Relaxed structures from a DFT study of Cl on N's site in AlN (P63mc)

They can include metastable forms and reference structures, such as a clean host or a free molecule. Learned potentials proposed many of the starting structures, and made any amorphous part.

A periodic cell (Al80ClN79), relaxed in HSE06:
160
Lattice="-12.4285 0 0 6.2142 -5.3817 9.9579 -1.5536 13.4542 0" pbc="T T T"
Al -12.431 1.811 0.036
Al -9.325 1.787 0.016
Al -3.113 1.801 0.023
Al -1.555 4.484 0.006
Al -12.438 7.161 0.016
Al -3.098 7.161 0.014
Al -10.868 9.875 0.03
Al -4.667 9.875 0.032
Al -9.315 12.563 0.019
Al -6.219 12.56 0.027
Al -7.766 6.279 1.553
N -7.767 4.395 1.693
N -9.398 7.22 1.698
N -6.133 7.221 1.696
N -10.875 -0.897 1.903
N -7.759 -0.896 1.912
N -4.668 -0.896 1.925
N -1.553 -0.892 1.903
N -9.316 1.798 1.914
N -6.21 1.797 1.9
N -3.116 1.802 1.921
N 0.001 1.808 1.93
N -10.858 4.493 1.894
N -4.676 4.494 1.891
N -1.555 4.481 1.911
N -3.107 7.161 1.91
N 0.001 7.161 1.912
N -7.768 9.846 1.892
N -10.863 9.863 1.922
N -4.67 9.865 1.926
N -1.553 9.863 1.895
Al -10.873 0.898 2.488
Al -7.762 0.897 2.492
Al -4.666 0.901 2.501
Al -1.555 0.901 2.491
Al -9.292 3.604 2.473
Al -6.242 3.602 2.469
Al -3.121 3.598 2.496
Al 0.012 3.601 2.5
Al -10.848 6.294 2.476
Al -4.686 6.294 2.474
Al -1.553 6.276 2.497
Al -9.319 8.936 2.484
Al -6.217 8.938 2.48
Al -3.105 8.964 2.482
Al 0.001 8.966 2.484
Al -7.771 11.642 2.497
Al -10.873 11.66 2.485
Al -4.657 11.663 2.49
Al -1.555 11.658 2.479
Cl -7.765 6.282 3.672
N -9.313 -1.802 4.384
N -6.22 -1.821 4.394
N -3.107 -1.797 4.396
N -0.003 -1.796 4.39
N -7.764 0.894 4.389
N -4.667 0.904 4.401
N -1.556 0.904 4.402
N 1.558 0.904 4.394
N -9.283 3.616 4.392
N -6.254 3.616 4.39
N -3.125 3.601 4.402
N 0.018 3.603 4.404
N -4.7 6.299 4.395
N -1.553 6.285 4.39
N 1.594 6.3 4.397
N -9.315 8.922 4.405
N -6.224 8.925 4.399
N -3.109 8.962 4.384
N 0.005 8.965 4.387
Al -7.765 -0.903 4.977
Al -4.672 -0.906 4.959
Al -1.553 -0.896 4.975
Al 1.562 -0.903 4.953
Al -9.311 1.807 4.967
Al -6.225 1.81 4.972
Al -3.111 1.8 4.979
Al 0.004 1.801 4.975
Al -4.695 4.505 4.984
Al -1.554 4.496 4.964
Al 1.588 4.506 4.986
Al -3.116 7.173 4.979
Al 0.01 7.174 4.98
Al -7.77 9.835 4.999
Al -4.667 9.85 4.965
Al -1.553 9.854 4.965
Al 1.562 9.857 4.977
Al -7.77 4.47 5.18
Al -9.339 7.183 5.185
Al -6.196 7.187 5.176
N 1.561 -0.907 6.845
N -6.216 -3.592 6.904
N -3.103 -3.589 6.864
N 0.001 -3.608 6.862
N 3.103 -3.573 6.883
N -7.768 -0.894 6.879
N -4.672 -0.909 6.85
N -1.55 -0.892 6.897
N -6.213 1.789 6.866
N -3.105 1.794 6.9
N -0.001 1.796 6.897
N 3.107 1.788 6.863
N -4.677 4.495 6.883
N -1.554 4.499 6.854
N 1.571 4.496 6.885
N -3.099 7.17 6.882
N -0.008 7.171 6.882
N -7.766 4.371 7.046
N -6.123 7.231 7.039
N 3.01 7.237 7.049
Al -7.771 6.278 7.33
Al -3.127 -1.807 7.419
Al 0.025 -1.818 7.416
Al -4.683 0.875 7.421
Al 1.575 0.876 7.418
Al -3.109 3.619 7.424
Al 0.003 3.62 7.424
Al -6.221 -1.794 7.47
Al 3.107 -1.789 7.465
Al -7.768 0.902 7.464
Al -1.551 0.899 7.465
Al -6.188 3.554 7.531
Al 3.082 3.553 7.53
Al -4.626 6.276 7.533
Al -1.553 6.287 7.47
Al 1.516 6.277 7.537
Al -6.202 9.006 7.533
Al -3.11 8.964 7.464
Al 0.007 8.964 7.469
Al 3.09 9.012 7.54
N -3.147 -1.825 9.304
N 0.043 -1.829 9.3
N -4.704 0.872 9.305
N 1.598 0.872 9.302
N -3.11 3.64 9.307
N 0.003 3.64 9.307
N -7.77 6.276 9.343
N -4.669 -4.464 9.419
N -1.554 -4.481 9.371
N 1.562 -4.492 9.374
N 4.661 -4.455 9.425
N -6.219 -1.789 9.374
N 3.109 -1.794 9.371
N -1.552 0.897 9.448
N 4.66 0.895 9.369
N -6.188 3.571 9.417
N 3.08 3.571 9.417
N -4.645 6.276 9.418
N -1.553 6.288 9.374
N 1.536 6.274 9.422
Al -1.551 -1.036 9.795
Al -3.227 1.864 9.8
Al 0.121 1.864 9.798
Al -4.664 -0.901 9.944
Al 1.557 -0.902 9.942
Al -1.554 4.493 9.945
Al 4.66 4.493 9.933
Al -6.231 7.17 9.94
Al 3.119 7.175 9.939
Al 0.012 -3.602 9.954

A periodic cell (Al80ClN79, charge +2), relaxed in HSE06:
160
Lattice="-12.4285 0 0 6.2142 -5.3817 9.9579 -1.5536 13.4542 0" pbc="T T T"
Al -7.769 4.486 0.001
Al -1.554 4.501 0.011
Al -9.315 7.191 0.017
Al -6.225 7.174 -0.001
Al -3.106 7.176 0
Al -10.868 9.863 0.014
Al -7.776 9.867 0.015
Al -12.421 12.551 0.005
Al -6.222 12.553 0.007
Al -12.133 1.969 0.122
Al -3.404 1.971 0.123
Al -3.107 12.209 0.121
N -10.883 -0.891 1.899
N -7.768 -0.888 1.893
N -4.652 -0.89 1.9
N -1.554 -0.911 1.924
N -9.324 1.791 1.896
N -6.21 1.792 1.895
N -3.118 1.804 1.926
N 0.01 1.802 1.925
N -10.878 4.477 1.892
N -7.767 4.475 1.896
N -4.657 4.483 1.896
N -1.554 4.482 1.905
N -9.321 7.182 1.935
N -6.209 7.171 1.895
N -3.107 7.176 1.898
N -0.005 7.17 1.894
N -10.87 9.864 1.933
N -7.772 9.866 1.934
N -4.657 9.872 1.891
N -1.557 9.872 1.891
Al -10.856 0.887 2.525
Al -7.767 0.9 2.495
Al -4.68 0.888 2.526
Al -1.555 0.898 2.509
Al -9.32 3.588 2.492
Al -6.213 3.587 2.493
Al -3.107 3.616 2.528
Al -0.004 3.614 2.526
Al -10.887 6.272 2.478
Al -7.754 6.267 2.476
Al -4.658 6.28 2.493
Al -1.558 6.283 2.493
Al -9.321 8.97 2.521
Al -6.203 8.959 2.476
Al -3.107 8.966 2.488
Al -0.012 8.959 2.476
Al -4.682 11.648 2.523
Al -1.532 11.649 2.523
Al -10.873 11.676 2.475
Al -7.77 11.676 2.477
N -9.329 -1.762 4.37
N -6.207 -1.762 4.371
N -3.109 -1.793 4.405
N 0.001 -1.792 4.404
N -7.767 0.905 4.391
N -4.657 0.903 4.406
N -1.556 0.897 4.389
N 1.55 0.905 4.405
N -9.323 3.588 4.39
N -6.206 3.582 4.39
N -3.106 3.592 4.407
N -0.009 3.586 4.406
N -7.746 6.258 4.371
N -4.657 6.274 4.391
N -1.557 6.276 4.391
N 1.531 6.257 4.372
N -6.188 8.96 4.37
N -3.107 8.967 4.386
N -0.026 8.961 4.369
N -9.322 8.971 4.517
Al -9.321 7.081 4.904
Al -7.688 9.914 4.905
Al 1.474 9.914 4.905
Al -7.768 -0.885 4.973
Al -4.654 -0.882 4.992
Al -1.555 -0.894 4.993
Al 1.547 -0.882 4.99
Al -9.318 1.798 4.987
Al -6.214 1.797 4.99
Al -3.105 1.801 4.996
Al -0.006 1.796 4.994
Al -7.758 4.467 4.975
Al -4.662 4.485 4.991
Al -1.557 4.491 4.998
Al 1.548 4.469 4.985
Al -6.205 7.168 4.972
Al -3.108 7.172 4.981
Al -0.01 7.17 4.973
Al -4.647 9.863 4.981
Al -1.568 9.864 4.981
N -6.177 -3.565 6.813
N 3.071 -3.565 6.813
N -9.321 7.132 6.813
Al -9.321 8.969 6.795
N -3.104 -3.587 6.877
N -0.004 -3.586 6.878
N -7.768 -0.902 6.877
N -4.656 -0.89 6.887
N -1.554 -0.893 6.887
N 1.55 -0.891 6.884
N -6.213 1.791 6.887
N -3.103 1.799 6.889
N -0.007 1.793 6.887
N 3.109 1.792 6.882
N -7.764 4.476 6.878
N -4.66 4.485 6.888
N -1.555 4.489 6.891
N 1.551 4.476 6.883
N -6.217 7.177 6.879
N -3.107 7.173 6.883
N 0.004 7.178 6.88
Al -6.209 -1.783 7.448
Al 3.101 -1.783 7.449
Al -7.763 6.266 7.443
Al 1.549 6.267 7.446
Al -6.205 8.97 7.445
Al -0.009 8.971 7.446
Al -3.104 -1.793 7.466
Al -0.003 -1.791 7.466
Al -7.767 0.898 7.468
Al -4.655 0.907 7.472
Al -1.558 0.899 7.481
Al 1.551 0.906 7.465
Al -6.207 3.583 7.469
Al -3.107 3.592 7.48
Al -0.009 3.585 7.471
Al 3.109 3.583 7.464
Al -4.659 6.275 7.471
Al -1.555 6.278 7.473
Al -3.107 8.965 7.457
Cl 4.659 -4.485 9.266
N -4.631 -4.484 9.359
N -1.554 -4.496 9.356
N 1.524 -4.482 9.359
N -6.197 -1.76 9.361
N -3.108 -1.799 9.37
N 0.001 -1.794 9.371
N 3.089 -1.759 9.361
N -4.648 0.917 9.375
N -1.561 0.896 9.382
N 1.548 0.92 9.363
N 4.66 0.896 9.368
N -6.196 3.577 9.373
N -3.106 3.594 9.385
N -0.022 3.58 9.374
N 3.108 3.59 9.369
N -7.752 6.247 9.357
N 1.536 6.247 9.358
N -4.664 6.275 9.378
N -1.55 6.278 9.379
Al -3.063 -3.589 9.955
Al -0.044 -3.587 9.955
Al -4.63 -0.851 9.953
Al 1.525 -0.846 9.956
Al -6.212 1.788 9.955
Al 1.527 4.436 9.951
Al 4.687 4.437 9.951
Al -3.108 7.17 9.954

A periodic cell (Al80ClN79, charge +2), relaxed in HSE06:
160
Lattice="-12.4285 0 0 6.2142 -5.3817 9.9579 -1.5536 13.4542 0" pbc="T T T"
Al -12.429 1.793 -0.001
Al -9.318 1.785 0.001
Al -6.214 1.793 0.012
Al -3.115 1.785 0.003
Al -7.765 4.481 0
Al -4.667 4.483 0.002
Al -7.768 9.866 0.002
Al -4.663 9.868 0.002
Al -9.315 12.564 0.004
Al -6.217 12.556 0.013
Cl -0.001 7.178 1.798
N -10.879 -0.901 1.901
N -7.751 -0.884 1.907
N -4.663 -0.9 1.914
N -1.569 -0.885 1.895
N -9.313 1.769 1.906
N -6.211 1.796 1.918
N -3.121 1.773 1.906
N -0.002 1.795 1.9
N -10.858 4.452 1.89
N -7.766 4.484 1.912
N -4.664 4.488 1.913
N -1.572 4.453 1.891
N -9.293 7.175 1.891
N -6.215 7.19 1.888
N -3.137 7.176 1.891
N -10.859 9.898 1.893
N -7.772 9.863 1.901
N -4.659 9.866 1.901
N -1.572 9.899 1.893
Al -10.88 0.894 2.488
Al -7.753 0.897 2.505
Al -4.671 0.886 2.507
Al -1.558 0.898 2.487
Al -9.297 3.539 2.482
Al -3.136 3.54 2.484
Al -6.214 3.58 2.506
Al -0.001 3.572 2.498
Al -7.724 6.283 2.484
Al -4.706 6.285 2.485
Al -9.312 8.977 2.5
Al -6.215 8.98 2.49
Al -3.119 8.979 2.5
Al -10.851 11.71 2.485
Al -7.764 11.655 2.49
Al -4.663 11.661 2.489
Al -1.584 11.709 2.488
Al -10.58 6.104 2.611
Al -1.851 6.105 2.612
Al -0.002 9.32 2.614
N -9.328 -1.799 4.382
N -6.217 -1.802 4.386
N -3.102 -1.798 4.386
N -0.002 -1.797 4.387
N -7.763 0.9 4.423
N -4.668 0.899 4.424
N -1.551 0.895 4.384
N 1.548 0.893 4.384
N -9.331 3.592 4.379
N -6.215 3.584 4.423
N -3.101 3.592 4.38
N -0.001 3.59 4.393
N -7.772 6.288 4.381
N -4.658 6.288 4.382
N -1.567 6.272 4.415
N 1.563 6.272 4.415
N -9.328 8.969 4.394
N -6.214 8.969 4.389
N -3.103 8.968 4.394
N -0.003 8.984 4.416
Al -7.768 -0.913 4.968
Al -4.659 -0.917 4.965
Al -1.557 -0.897 4.982
Al 1.55 -0.897 4.981
Al -9.337 1.795 4.966
Al -6.214 1.793 5.012
Al -3.095 1.795 4.966
Al -0.002 1.787 4.979
Al -7.782 4.495 4.966
Al -4.649 4.495 4.967
Al -1.551 4.46 5.015
Al 1.548 4.46 5.015
Al -9.304 7.193 5.015
Al -6.215 7.182 4.984
Al -3.127 7.193 5.016
Al -0.002 7.177 5
Al -7.764 9.864 4.983
Al -4.664 9.867 4.982
Al -1.578 9.881 5.018
Al 1.573 9.877 5.016
N -6.216 -3.596 6.881
N -3.104 -3.598 6.881
N -0.002 -3.586 6.897
N 3.103 -3.594 6.896
N -7.777 -0.928 6.862
N -4.655 -0.928 6.861
N -1.553 -0.899 6.881
N 1.552 -0.899 6.88
N -3.083 1.804 6.86
N -0.001 1.797 6.878
N 3.08 1.804 6.859
N -7.792 4.506 6.859
N -4.639 4.506 6.86
N -1.551 4.485 6.895
N 1.549 4.486 6.895
N -9.328 7.182 6.894
N -6.215 7.174 6.881
N -3.102 7.182 6.895
N -0.003 7.175 6.88
N -6.215 1.794 7.006
Al -7.849 0.849 7.395
Al -4.582 0.848 7.394
Al -6.216 3.682 7.395
Al -6.215 -1.806 7.461
Al -3.097 -1.811 7.468
Al -0.001 -1.792 7.48
Al 3.093 -1.805 7.477
Al -1.541 0.893 7.465
Al 1.538 0.894 7.465
Al -3.104 3.59 7.469
Al -0.001 3.584 7.482
Al 3.101 3.591 7.469
Al -7.774 6.294 7.473
Al -4.656 6.295 7.476
Al -1.553 6.279 7.485
Al 1.55 6.281 7.483
Al -6.214 8.969 7.472
Al -3.107 8.973 7.487
Al -0.005 8.967 7.486
Al 3.107 8.974 7.485
N -4.626 0.875 9.303
N 4.623 0.875 9.303
Al -6.215 1.795 9.286
N -6.216 3.633 9.303
N -4.662 -4.482 9.372
N -1.55 -4.483 9.38
N 1.548 -4.49 9.379
N 4.658 -4.479 9.377
N -6.216 -1.789 9.367
N -3.102 -1.801 9.372
N 0 -1.795 9.379
N 3.099 -1.799 9.376
N -1.552 0.893 9.367
N 1.549 0.894 9.367
N -3.114 3.585 9.371
N -0.001 3.588 9.374
N 3.111 3.586 9.371
N -7.772 6.286 9.369
N -4.659 6.287 9.374
N -1.554 6.277 9.379
N 1.55 6.279 9.376
Al -4.655 -0.909 9.933
Al 4.653 -0.908 9.935
Al -3.099 1.791 9.935
Al -0.001 1.797 9.947
Al 3.096 1.793 9.936
Al -4.658 4.497 9.939
Al 4.655 4.497 9.939
Al -6.217 7.181 9.955
Al 3.1 7.181 9.955

A periodic cell (Al80ClN79, charge +1, net moment 1 μB), relaxed in HSE06:
160
Lattice="-12.4285 0 0 6.2142 -5.3817 9.9579 -1.5536 13.4542 0" pbc="T T T"
Al -12.43 1.804 0.018
Al -3.112 1.798 0.014
Al -10.873 9.874 0.013
Al -4.657 9.881 0.008
Al -12.437 12.553 0.01
Al -9.321 12.559 0.002
Al -6.221 12.562 0.014
Al -3.105 12.57 0.003
Al -7.745 6.29 1.745
N -7.774 4.444 1.792
N -9.355 7.191 1.793
N -6.14 7.218 1.76
N -10.875 -0.904 1.905
N -7.766 -0.904 1.896
N -4.668 -0.895 1.912
N -1.548 -0.885 1.903
N -9.324 1.775 1.878
N -6.219 1.799 1.901
N -3.114 1.798 1.911
N 0.005 1.801 1.913
N -10.871 4.485 1.875
N -4.675 4.488 1.898
N -1.553 4.479 1.902
N -3.094 7.175 1.889
N -0.005 7.176 1.877
N -10.863 9.859 1.909
N -7.771 9.851 1.897
N -4.651 9.881 1.903
N -1.549 9.87 1.897
Al -9.325 3.571 2.445
Al -10.882 6.28 2.447
Al -10.878 0.891 2.488
Al -7.77 0.889 2.48
Al -4.666 0.903 2.494
Al -1.552 0.908 2.494
Al -6.237 3.595 2.486
Al -3.113 3.59 2.491
Al 0.011 3.594 2.504
Al -4.647 6.287 2.451
Al -1.545 6.274 2.475
Al -9.321 8.945 2.494
Al -6.2 8.977 2.453
Al -3.099 8.971 2.474
Al 0.002 8.966 2.479
Al -10.872 11.655 2.487
Al -7.772 11.651 2.487
Al -4.654 11.678 2.483
Al -1.557 11.661 2.49
Cl -7.609 6.373 4.07
N -9.348 3.508 4.328
N 1.485 6.292 4.331
N -9.317 -1.808 4.384
N -6.22 -1.815 4.385
N -3.096 -1.758 4.387
N -0.009 -1.795 4.393
N -7.767 0.88 4.381
N -4.667 0.907 4.395
N -1.552 0.915 4.399
N 1.537 0.873 4.39
N -6.276 3.615 4.403
N -3.123 3.593 4.395
N 0.025 3.601 4.407
N -4.61 6.289 4.367
N -1.55 6.272 4.372
N -9.324 8.903 4.411
N -6.178 9.018 4.37
N -3.104 8.97 4.381
N -0.003 8.971 4.382
Al -7.767 -0.91 4.973
Al -4.672 -0.896 4.962
Al -1.544 -0.873 4.982
Al 1.554 -0.916 4.965
Al -9.337 1.746 4.957
Al -6.226 1.795 4.969
Al -3.109 1.798 4.982
Al 0.005 1.805 4.982
Al -4.683 4.487 4.975
Al -1.546 4.483 4.963
Al 1.618 4.519 4.991
Al -3.054 7.176 4.968
Al -0.031 7.18 4.964
Al -7.777 9.85 4.984
Al -4.625 9.923 4.96
Al -1.549 9.867 4.969
Al 1.553 9.859 4.976
Al -7.899 4.323 5.128
Al -9.519 7.144 5.133
Al -5.895 7.364 5.088
N -6.218 -3.591 6.88
N -3.113 -3.601 6.86
N -0.001 -3.6 6.865
N 3.103 -3.584 6.878
N -7.77 -0.9 6.872
N -4.668 -0.907 6.857
N -1.553 -0.893 6.901
N 1.558 -0.907 6.86
N -6.216 1.79 6.866
N -3.103 1.791 6.9
N -0.003 1.791 6.905
N 3.11 1.796 6.858
N -4.67 4.489 6.87
N -1.558 4.495 6.86
N 1.557 4.489 6.897
N -6.217 7.175 6.885
N -3.117 7.172 6.87
N -0.002 7.172 6.871
N -7.751 4.434 6.976
N 3.072 7.218 6.979
Al -3.123 -1.805 7.438
Al 0.015 -1.809 7.439
Al -4.675 0.882 7.435
Al 1.57 0.881 7.433
Al -3.107 3.607 7.437
Al -0.005 3.609 7.438
Al -6.22 -1.793 7.461
Al 3.106 -1.794 7.466
Al -7.769 0.893 7.456
Al -1.553 0.897 7.483
Al -6.188 3.562 7.501
Al 3.085 3.571 7.509
Al -7.8 6.261 7.47
Al -4.652 6.263 7.495
Al -1.556 6.281 7.466
Al 1.53 6.272 7.516
Al -6.227 8.987 7.493
Al -3.106 8.967 7.46
Al 0.002 8.966 7.468
Al 3.097 9.008 7.513
N -3.132 -1.821 9.327
N 0.023 -1.817 9.331
N -4.686 0.882 9.326
N 1.59 0.879 9.323
N -3.112 3.62 9.33
N 0.002 3.63 9.331
N -4.672 -4.491 9.373
N -1.553 -4.487 9.359
N 1.557 -4.489 9.369
N 4.661 -4.464 9.4
N -6.219 -1.797 9.359
N 3.107 -1.796 9.368
N 4.662 0.89 9.355
N -6.198 3.582 9.389
N 3.099 3.581 9.392
N -7.77 6.279 9.368
N -4.665 6.282 9.378
N -1.556 6.284 9.366
N 1.548 6.288 9.398
N -1.548 0.898 9.473
Al 0.098 1.85 9.837
Al -3.114 -3.609 9.947
Al -1.555 -0.998 9.858
Al -4.67 -0.905 9.936
Al 1.557 -0.904 9.946
Al -6.225 1.786 9.948
Al -3.192 1.843 9.858
Al -1.557 4.492 9.947
Al 0.006 -3.6 9.954
Al 4.661 -0.903 9.956
Al 3.124 1.785 9.953
Al 4.665 4.483 9.955

A periodic cell (Al80ClN79), relaxed in HSE06:
160
Lattice="-12.4285 0 0 6.2142 -5.3817 9.9579 -1.5536 13.4542 0" pbc="T T T"
Al -12.432 1.805 0.004
Al -6.218 1.797 0.007
Al -3.116 1.832 0.044
Al -7.761 4.473 0.002
Al -6.175 7.157 0.035
Al -4.655 9.87 0.005
Al -6.212 12.57 0.012
Al -3.119 12.58 0.008
N -4.825 4.399 1.797
N -1.461 4.429 1.812
Cl -0.041 7.144 1.85
N -3.097 7.295 1.809
N -10.871 -0.897 1.896
N -7.753 -0.904 1.896
N -4.659 -0.878 1.911
N -1.571 -0.856 1.902
N -9.315 1.765 1.903
N -6.238 1.764 1.909
N 0.011 1.787 1.901
N -3.126 1.857 1.937
N -10.838 4.45 1.89
N -7.8 4.476 1.91
N -6.146 7.148 1.926
N -9.27 7.173 1.891
N -10.853 9.889 1.886
N -7.751 9.854 1.9
N -4.658 9.895 1.902
N -1.559 9.933 1.893
Al -10.881 0.894 2.484
Al -7.762 0.877 2.496
Al -4.656 0.926 2.501
Al -1.58 0.949 2.49
Al -9.306 3.539 2.488
Al -6.263 3.55 2.489
Al 0.007 3.579 2.484
Al -7.685 6.273 2.487
Al -6.182 8.943 2.489
Al -9.299 8.971 2.49
Al -3.11 8.992 2.483
Al -10.853 11.695 2.474
Al -7.751 11.652 2.478
Al -4.664 11.677 2.488
Al -1.582 11.726 2.485
Al -3.176 3.765 2.553
Al -10.585 6.116 2.596
Al -4.533 6.139 2.554
Al -0.003 9.284 2.591
Al -2.119 5.953 2.702
N -9.325 -1.797 4.371
N -6.218 -1.802 4.376
N -3.103 -1.799 4.386
N -0.001 -1.798 4.384
N -7.766 0.897 4.407
N -4.672 0.885 4.418
N -1.548 0.886 4.389
N 1.549 0.893 4.38
N -9.332 3.59 4.386
N -6.22 3.582 4.411
N -0.004 3.59 4.391
N -7.784 6.288 4.388
N 1.574 6.276 4.411
N -9.327 8.97 4.387
N -6.221 8.979 4.393
N -3.106 8.965 4.39
N 0.007 8.992 4.406
N -3.112 3.526 4.492
N -4.723 6.309 4.493
N -1.526 6.291 4.478
Al -7.766 -0.909 4.957
Al -4.661 -0.916 4.958
Al -1.556 -0.897 4.972
Al 1.55 -0.897 4.97
Al -9.335 1.794 4.96
Al -6.21 1.795 4.996
Al -3.099 1.762 4.996
Al -0.007 1.793 4.973
Al -7.774 4.496 4.964
Al -4.638 4.5 4.98
Al -1.57 4.468 5.016
Al 1.538 4.466 5.005
Al -9.307 7.191 5.012
Al -6.244 7.196 5.009
Al -3.13 7.166 5.01
Al 0.008 7.183 5.006
Al -7.766 9.867 4.973
Al -4.662 9.86 4.976
Al -1.576 9.868 4.999
Al 1.572 9.88 5.003
N -7.773 -0.919 6.844
N 3.089 1.806 6.847
N -6.222 -3.594 6.87
N -3.106 -3.595 6.879
N 0.001 -3.597 6.879
N 3.106 -3.587 6.882
N -4.655 -0.924 6.854
N -1.555 -0.901 6.868
N 1.551 -0.901 6.862
N -3.082 1.77 6.899
N 0.001 1.794 6.871
N -7.783 4.508 6.859
N -4.65 4.495 6.889
N -1.543 4.479 6.914
N 1.544 4.492 6.887
N -9.33 7.188 6.897
N -6.238 7.19 6.913
N -3.104 7.182 6.909
N 0.014 7.189 6.898
N -6.21 1.794 6.958
Al -6.213 -1.804 7.444
Al -0.007 -1.801 7.449
Al -7.825 0.864 7.392
Al -4.605 0.852 7.413
Al 3.102 3.598 7.45
Al -6.218 3.655 7.407
Al -3.098 -1.807 7.462
Al 3.099 -1.796 7.465
Al -1.531 0.884 7.48
Al 1.546 0.895 7.455
Al -3.102 3.578 7.458
Al 0.003 3.577 7.489
Al -7.781 6.295 7.484
Al -4.667 6.293 7.46
Al -1.547 6.28 7.473
Al 1.551 6.284 7.489
Al -6.221 8.979 7.477
Al -3.107 8.97 7.479
Al 0.003 8.978 7.492
Al 3.102 8.982 7.49
N -6.198 -1.797 9.327
N -0.028 -1.815 9.323
N 3.102 -1.784 9.344
N -4.63 0.876 9.322
N 1.564 0.891 9.337
N 4.631 0.88 9.277
N -6.221 3.625 9.318
N 3.111 3.612 9.331
N -4.663 -4.476 9.375
N -1.554 -4.487 9.374
N 1.556 -4.472 9.386
N 4.65 -4.463 9.384
N -3.104 -1.8 9.364
N -1.53 0.889 9.381
Al -6.221 1.79 9.424
N -3.106 3.58 9.372
N 0.013 3.574 9.385
N -7.779 6.294 9.378
N -4.663 6.284 9.37
N -1.545 6.277 9.378
N 1.552 6.287 9.38
Al -4.659 -0.914 9.939
Al 1.52 -0.913 9.922
Al 4.672 -0.906 9.929
Al -3.083 1.786 9.938
Al 3.107 1.814 9.927
Al -4.653 4.491 9.931
Al 4.646 4.5 9.943
Al -6.217 7.184 9.949
Al -3.1 7.175 9.949
Al -3.104 -3.593 9.956
Al -1.54 4.477 9.956

A periodic cell (Al80ClN79), relaxed in HSE06:
160
Lattice="-12.4285 0 0 6.2142 -5.3817 9.9579 -1.5536 13.4542 0" pbc="T T T"
Al -12.434 1.787 0.015
Al -6.221 1.801 0.022
Al -3.111 1.811 0.035
Al -4.664 4.484 0.005
Al -6.206 7.161 0.013
Al -3.117 7.161 0.015
Al -7.775 9.876 0.031
Al -1.548 9.876 0.029
Al -12.423 12.563 0.018
Al -9.327 12.56 0.026
Al -10.874 6.28 1.552
N -10.875 4.397 1.693
N -9.241 7.222 1.695
N -0.079 7.22 1.697
N -10.867 -0.896 1.911
N -7.777 -0.895 1.924
N -4.662 -0.892 1.902
N -1.555 -0.896 1.902
N -9.318 1.798 1.9
N -6.224 1.802 1.92
N -3.107 1.808 1.929
N 0.004 1.798 1.913
N -7.785 4.494 1.89
N -4.663 4.482 1.91
N -1.538 4.493 1.893
N -6.215 7.162 1.909
N -3.108 7.162 1.911
N -10.876 9.847 1.891
N -7.778 9.866 1.925
N -4.661 9.863 1.894
N -1.543 9.863 1.921
Al -10.871 0.898 2.491
Al -7.774 0.902 2.5
Al -4.664 0.901 2.49
Al -1.553 0.898 2.488
Al -9.35 3.603 2.468
Al -6.229 3.598 2.495
Al -3.096 3.601 2.499
Al 0.028 3.604 2.473
Al -7.794 6.295 2.473
Al -4.662 6.276 2.496
Al -1.528 6.295 2.475
Al -9.325 8.938 2.479
Al 0.001 8.937 2.483
Al -6.213 8.965 2.481
Al -3.107 8.966 2.483
Al -10.879 11.642 2.496
Al -7.766 11.663 2.49
Al -4.664 11.658 2.478
Al -1.553 11.661 2.484
Cl -10.873 6.284 3.67
N -9.328 -1.821 4.392
N -6.216 -1.797 4.395
N -3.112 -1.796 4.389
N 0.007 -1.802 4.383
N -7.775 0.904 4.4
N -4.664 0.904 4.401
N -1.551 0.905 4.393
N 1.556 0.894 4.388
N -9.363 3.617 4.39
N -6.234 3.601 4.401
N -3.091 3.604 4.403
N 0.038 3.616 4.392
N -7.808 6.3 4.394
N -4.662 6.285 4.389
N -1.515 6.3 4.395
N -9.332 8.925 4.398
N 0.006 8.922 4.404
N -6.217 8.963 4.383
N -3.103 8.965 4.386
Al -7.781 -0.906 4.958
Al -4.662 -0.896 4.974
Al -1.546 -0.903 4.952
Al 1.555 -0.902 4.976
Al -9.333 1.811 4.971
Al -6.22 1.801 4.979
Al -3.104 1.801 4.974
Al 0.009 1.808 4.966
Al -7.803 4.505 4.983
Al -4.662 4.496 4.963
Al -1.521 4.506 4.985
Al -6.224 7.173 4.978
Al -3.099 7.174 4.979
Al 1.55 9.835 4.998
Al -7.775 9.851 4.964
Al -4.661 9.854 4.964
Al -1.547 9.857 4.976
Al 1.55 4.472 5.18
Al -9.303 7.186 5.174
Al -0.02 7.182 5.183
N -7.78 -0.909 6.849
N -1.547 -0.906 6.844
N -6.211 -3.589 6.863
N -3.107 -3.608 6.861
N -0.005 -3.573 6.882
N 3.104 -3.591 6.903
N -4.658 -0.892 6.897
N 1.552 -0.894 6.878
N -6.213 1.794 6.899
N -3.11 1.796 6.897
N -0.002 1.788 6.862
N 3.107 1.789 6.865
N -7.786 4.495 6.882
N -4.662 4.499 6.853
N -1.537 4.496 6.884
N -6.207 7.17 6.881
N -3.116 7.171 6.881
N 1.554 4.37 7.047
N -9.232 7.231 7.037
N -0.097 7.237 7.047
Al 1.549 6.277 7.33
Al -6.235 -1.807 7.418
Al -3.083 -1.818 7.415
Al -7.791 0.875 7.42
Al -1.534 0.876 7.417
Al -6.217 3.619 7.423
Al -3.106 3.62 7.423
Al -0.001 -1.789 7.464
Al 3.1 -1.794 7.469
Al -4.66 0.9 7.464
Al 1.552 0.902 7.463
Al -0.026 3.553 7.529
Al 3.132 3.554 7.53
Al -7.734 6.277 7.532
Al -4.661 6.287 7.469
Al -1.592 6.277 7.536
Al -6.219 8.965 7.463
Al -3.102 8.964 7.468
Al -0.018 9.012 7.539
Al 3.118 9.007 7.532
N -6.255 -1.825 9.303
N -3.066 -1.829 9.3
N -1.51 0.872 9.301
N 4.616 0.872 9.304
N -6.218 3.64 9.306
N -3.106 3.641 9.306
N 1.55 6.276 9.342
N -4.663 -4.48 9.37
N -1.546 -4.491 9.374
N 1.552 -4.455 9.424
N 4.651 -4.464 9.418
N 0.001 -1.793 9.37
N 3.101 -1.788 9.373
N -4.66 0.898 9.447
N 1.552 0.895 9.368
N -0.029 3.571 9.416
N 3.133 3.571 9.417
N -7.753 6.277 9.417
N -4.661 6.289 9.373
N -1.572 6.275 9.421
Al -4.66 -1.036 9.795
Al -6.336 1.865 9.799
Al -2.987 1.865 9.797
Al -1.552 -0.902 9.941
Al 4.657 -0.901 9.944
Al -4.662 4.494 9.944
Al 1.552 4.493 9.932
Al 0.011 7.175 9.938
Al 3.09 7.17 9.939
Al -3.097 -3.602 9.953
